First-principles data

InAl2PSb2 (P3m1, #156), (11-20) facet, t_film = 4.3 Å; DFT-r2SCAN; surface energy: 0.42 J/m2
Cs2BiF6 (Fm-3m, #225), (110) facet, t_film = 9.9 Å; r2SCAN+SOC (remark: doubtful: it includes the strain energy of another functional's geometry); surface energy: 0.08 J/m2
YScGa (Pnma, #62), (001) facet, t_film = 8.2 Å; r2SCAN-L (remark: doubtful: it includes the strain energy of another functional's geometry); surface energy: 1.14 J/m2
InSn3Se4 (P4/mmm, #123), (110) facet, t_film = 5.9 Å; DFT (LDA) (remark: doubtful: it includes the strain energy of another functional's geometry); surface energy: 0.25 J/m2
Sc2S3 (C2/c), (010) surface, 21.7 Å film; N12 (remark: doubtful: it includes the strain energy of another functional's geometry); surface energy: 0.36 J/m2
Pd2AuAg2In2 (C2/m), (100) surface, 4.6 Å film; MACE-MPA-0 (machine-learned potential); surface energy: 0.78 J/m2
Cs2TlVSe4 (I-42m), (001) surface, 11.5 Å film; DFT-r2SCAN; surface energy: 0.19 J/m2
MgCdZnS3 (P63mc, #186), (10-10) facet, t_film = 6.9 Å; DFT (LDA) (remark: doubtful: it includes the strain energy of another functional's geometry); surface energy: 0.92 J/m2